Calculated properties

crystal; symmetry; method; calculated lowest direct bandgap [eV]
Ba1 Ge2 Te3; P-3m1, no. 164; DD-RSH-CAM; 1.431
CaScCuTe3; P21/m; HISS+SOC; 1.065